Simulation summary

dibarium nitride (P-3m1) by r2SCAN+rVV10 => plasma frequency 2.17 eV, r.m.s. Fermi speed 3.12 ×10⁵ m/s, ρ_0 × λ 36.9 ×10⁻¹⁶ Ω m², smallest principal plasma frequency 0.94 eV, largest principal plasma frequency 2.57 eV, product of resistivity and electron mean free path along the most favourable axis 27.7 ×10⁻¹⁶ Ω m²
HoMg2Cu9 (P63/mmc) by r²SCAN => plasma frequency 4.65 eV, r.m.s. Fermi speed 5.34 ×10⁵ m/s, ρ_0 × λ 13.4 ×10⁻¹⁶ Ω m², smallest principal plasma frequency 3.57 eV, largest principal plasma frequency 6.27 eV, product of resistivity and electron mean free path along the most favourable axis 7.87 ×10⁻¹⁶ Ω m²
Au5Cu4Ni (P4/mmm) by r²SCAN => plasma frequency 6.91 eV, r.m.s. Fermi speed 8.95 ×10⁵ m/s, ρ_0 × λ 9.53 ×10⁻¹⁶ Ω m²
NiMn2N2 (C2/m) by r²SCAN => plasma frequency 1.87 eV, r.m.s. Fermi speed 1.66 ×10⁵ m/s, ρ_0 × λ 25.6 ×10⁻¹⁶ Ω m², smallest principal plasma frequency 1.42 eV, largest principal plasma frequency 2.43 eV, product of resistivity and electron mean free path along the most favourable axis 16.0 ×10⁻¹⁶ Ω m²
AgZn4Ga2 (P1) by r²SCAN => plasma frequency 5.15 eV, r.m.s. Fermi speed 8.25 ×10⁵ m/s, ρ_0 × λ 16.3 ×10⁻¹⁶ Ω m², smallest principal plasma frequency 4.29 eV, largest principal plasma frequency 6.19 eV, product of resistivity and electron mean free path along the most favourable axis 12.0 ×10⁻¹⁶ Ω m²
Sn4Zn3AuBa2 (P-4m2) by r²SCAN => plasma frequency 3.91 eV, r.m.s. Fermi speed 7.28 ×10⁵ m/s, ρ_0 × λ 24.7 ×10⁻¹⁶ Ω m², smallest principal plasma frequency 3.14 eV, largest principal plasma frequency 4.24 eV, product of resistivity and electron mean free path along the most favourable axis 21.1 ×10⁻¹⁶ Ω m²
Mg2Ag3Au2 (C2/m) by r²SCAN => plasma frequency 7.06 eV, r.m.s. Fermi speed 11.7 ×10⁵ m/s, ρ_0 × λ 11.9 ×10⁻¹⁶ Ω m², smallest principal plasma frequency 6.69 eV, largest principal plasma frequency 7.47 eV, product of resistivity and electron mean free path along the most favourable axis 10.9 ×10⁻¹⁶ Ω m²
Zn5Ag2Ir (I4/mmm) by r²SCAN => plasma frequency 6.17 eV, r.m.s. Fermi speed 9.08 ×10⁵ m/s, ρ_0 × λ 12.2 ×10⁻¹⁶ Ω m², smallest principal plasma frequency 4.65 eV, largest principal plasma frequency 6.81 eV, product of resistivity and electron mean free path along the most favourable axis 10.1 ×10⁻¹⁶ Ω m²
Cs2U2TiS6 (C2/m) by r2SCAN+rVV10 => plasma frequency 0.97 eV, r.m.s. Fermi speed 2.00 ×10⁵ m/s, ρ_0 × λ 112 ×10⁻¹⁶ Ω m², smallest principal plasma frequency 0.09 eV, largest principal plasma frequency 1.48 eV, product of resistivity and electron mean free path along the most favourable axis 49.8 ×10⁻¹⁶ Ω m²
ZrAl3-type Pd3Mg by r²SCAN => plasma frequency 4.02 eV, r.m.s. Fermi speed 3.02 ×10⁵ m/s, ρ_0 × λ 12.8 ×10⁻¹⁶ Ω m², smallest principal plasma frequency 2.98 eV, largest principal plasma frequency 4.45 eV, product of resistivity and electron mean free path along the most favourable axis 11.0 ×10⁻¹⁶ Ω m²
GaRh2Mg3Y3 (P-62m) by r²SCAN => plasma frequency 3.41 eV, r.m.s. Fermi speed 4.05 ×10⁵ m/s, ρ_0 × λ 18.4 ×10⁻¹⁶ Ω m², smallest principal plasma frequency 2.75 eV, largest principal plasma frequency 4.44 eV, product of resistivity and electron mean free path along the most favourable axis 10.4 ×10⁻¹⁶ Ω m²
Y3Mg2Pt3 (P63/mcm) by r²SCAN => plasma frequency 2.76 eV, r.m.s. Fermi speed 3.02 ×10⁵ m/s, ρ_0 × λ 22.6 ×10⁻¹⁶ Ω m², smallest principal plasma frequency 2.48 eV, largest principal plasma frequency 2.89 eV, product of resistivity and electron mean free path along the most favourable axis 21.5 ×10⁻¹⁶ Ω m²
Sn3Au2Ca3 (Cmcm) by r²SCAN => plasma frequency 3.35 eV, r.m.s. Fermi speed 5.58 ×10⁵ m/s, ρ_0 × λ 25.5 ×10⁻¹⁶ Ω m², smallest principal plasma frequency 2.80 eV, largest principal plasma frequency 4.19 eV, product of resistivity and electron mean free path along the most favourable axis 16.5 ×10⁻¹⁶ Ω m²
CuAcSb2 (P4/nmm) by r2SCAN+rVV10 => plasma frequency 4.86 eV, r.m.s. Fermi speed 8.51 ×10⁵ m/s, ρ_0 × λ 23.3 ×10⁻¹⁶ Ω m², smallest principal plasma frequency 1.00 eV, largest principal plasma frequency 5.91 eV, product of resistivity and electron mean free path along the most favourable axis 16.2 ×10⁻¹⁶ Ω m²
TiZr2MnS6 (R3) by r²SCAN => plasma frequency 0.71 eV, r.m.s. Fermi speed 1.51 ×10⁵ m/s, ρ_0 × λ 160 ×10⁻¹⁶ Ω m², smallest principal plasma frequency 0.67 eV, largest principal plasma frequency 0.73 eV, product of resistivity and electron mean free path along the most favourable axis 156 ×10⁻¹⁶ Ω m²
Al3Zn3CuPd2 (P-62m) by r²SCAN => plasma frequency 6.00 eV, r.m.s. Fermi speed 8.79 ×10⁵ m/s, ρ_0 × λ 14.0 ×10⁻¹⁶ Ω m², smallest principal plasma frequency 4.89 eV, largest principal plasma frequency 6.49 eV, product of resistivity and electron mean free path along the most favourable axis 12.9 ×10⁻¹⁶ Ω m²
LaCa2BaTe4 (P2/m) by r2SCAN+rVV10 => plasma frequency 2.83 eV, r.m.s. Fermi speed 5.87 ×10⁵ m/s, ρ_0 × λ 36.3 ×10⁻¹⁶ Ω m², smallest principal plasma frequency 2.68 eV, largest principal plasma frequency 2.97 eV, product of resistivity and electron mean free path along the most favourable axis 33.8 ×10⁻¹⁶ Ω m²
Mn2PaSi2C (P4/mmm) by r²SCAN => plasma frequency 2.59 eV, r.m.s. Fermi speed 2.43 ×10⁵ m/s, ρ_0 × λ 19.8 ×10⁻¹⁶ Ω m², smallest principal plasma frequency 2.34 eV, largest principal plasma frequency 3.04 eV, product of resistivity and electron mean free path along the most favourable axis 15.1 ×10⁻¹⁶ Ω m²
GaIn3Ca4 (P4/mmm) by r²SCAN => plasma frequency 5.87 eV, r.m.s. Fermi speed 9.23 ×10⁵ m/s, ρ_0 × λ 13.6 ×10⁻¹⁶ Ω m², smallest principal plasma frequency 5.57 eV, largest principal plasma frequency 6.02 eV, product of resistivity and electron mean free path along the most favourable axis 12.9 ×10⁻¹⁶ Ω m²
CuRuP (Pmn2_1) by r²SCAN => plasma frequency 3.94 eV, r.m.s. Fermi speed 6.43 ×10⁵ m/s, ρ_0 × λ 21.1 ×10⁻¹⁶ Ω m², smallest principal plasma frequency 3.62 eV, largest principal plasma frequency 4.41 eV, product of resistivity and electron mean free path along the most favourable axis 17.2 ×10⁻¹⁶ Ω m²
NiRh2Si (Fm-3m) by r²SCAN => plasma frequency 1.90 eV, r.m.s. Fermi speed 1.77 ×10⁵ m/s, ρ_0 × λ 27.9 ×10⁻¹⁶ Ω m²
Ga2In2Ag5 (C2/m) by r²SCAN => plasma frequency 6.51 eV, r.m.s. Fermi speed 10.2 ×10⁵ m/s, ρ_0 × λ 12.5 ×10⁻¹⁶ Ω m², smallest principal plasma frequency 6.09 eV, largest principal plasma frequency 7.10 eV, product of resistivity and electron mean free path along the most favourable axis 10.5 ×10⁻¹⁶ Ω m²
Au4Mg4Y3 (Immm) by r²SCAN => plasma frequency 3.98 eV, r.m.s. Fermi speed 4.47 ×10⁵ m/s, ρ_0 × λ 15.4 ×10⁻¹⁶ Ω m², smallest principal plasma frequency 3.54 eV, largest principal plasma frequency 4.43 eV, product of resistivity and electron mean free path along the most favourable axis 11.0 ×10⁻¹⁶ Ω m²
TcZnBa2O6 (Fm-3m) by r²SCAN => plasma frequency 1.15 eV, r.m.s. Fermi speed 1.37 ×10⁵ m/s, ρ_0 × λ 59.0 ×10⁻¹⁶ Ω m², transport spin polarisation 100 %
Y5Pd4Zn (P4/mmm) by r²SCAN => plasma frequency 4.77 eV, r.m.s. Fermi speed 5.58 ×10⁵ m/s, ρ_0 × λ 12.6 ×10⁻¹⁶ Ω m², smallest principal plasma frequency 4.48 eV, largest principal plasma frequency 4.90 eV, product of resistivity and electron mean free path along the most favourable axis 11.8 ×10⁻¹⁶ Ω m²
AlAg3Te4 (I-42m) by r2SCAN+rVV10 => plasma frequency 2.92 eV, r.m.s. Fermi speed 3.72 ×10⁵ m/s, ρ_0 × λ 24.0 ×10⁻¹⁶ Ω m², smallest principal plasma frequency 2.90 eV, largest principal plasma frequency 2.97 eV, product of resistivity and electron mean free path along the most favourable axis 23.4 ×10⁻¹⁶ Ω m²
Co3YSi2 (P6/mmm) by r²SCAN => plasma frequency 4.23 eV, r.m.s. Fermi speed 5.08 ×10⁵ m/s, ρ_0 × λ 14.9 ×10⁻¹⁶ Ω m², smallest principal plasma frequency 2.61 eV, largest principal plasma frequency 6.34 eV, product of resistivity and electron mean free path along the most favourable axis 7.24 ×10⁻¹⁶ Ω m²
Pt3SrBa5 (P2/m) by r²SCAN => plasma frequency 1.83 eV, r.m.s. Fermi speed 4.12 ×10⁵ m/s, ρ_0 × λ 62.1 ×10⁻¹⁶ Ω m², smallest principal plasma frequency 1.70 eV, largest principal plasma frequency 1.97 eV, product of resistivity and electron mean free path along the most favourable axis 53.1 ×10⁻¹⁶ Ω m²
SnIrSc (P-62m) by r²SCAN => plasma frequency 3.19 eV, r.m.s. Fermi speed 3.89 ×10⁵ m/s, ρ_0 × λ 20.0 ×10⁻¹⁶ Ω m², smallest principal plasma frequency 2.97 eV, largest principal plasma frequency 3.60 eV, product of resistivity and electron mean free path along the most favourable axis 15.5 ×10⁻¹⁶ Ω m²
CoRuAlSi (Pmmm) by r²SCAN => plasma frequency 3.67 eV, r.m.s. Fermi speed 5.16 ×10⁵ m/s, ρ_0 × λ 22.4 ×10⁻¹⁶ Ω m², smallest principal plasma frequency 3.05 eV, largest principal plasma frequency 4.24 eV, product of resistivity and electron mean free path along the most favourable axis 18.4 ×10⁻¹⁶ Ω m²
Rh2SnAs (P21/m) by r²SCAN => plasma frequency 3.54 eV, r.m.s. Fermi speed 6.82 ×10⁵ m/s, ρ_0 × λ 27.4 ×10⁻¹⁶ Ω m², smallest principal plasma frequency 2.50 eV, largest principal plasma frequency 4.74 eV, product of resistivity and electron mean free path along the most favourable axis 15.5 ×10⁻¹⁶ Ω m²
ZnCuNiNb (P4mm) by r²SCAN => plasma frequency 5.89 eV, r.m.s. Fermi speed 5.29 ×10⁵ m/s, ρ_0 × λ 8.01 ×10⁻¹⁶ Ω m², smallest principal plasma frequency 4.69 eV, largest principal plasma frequency 6.41 eV, product of resistivity and electron mean free path along the most favourable axis 6.94 ×10⁻¹⁶ Ω m²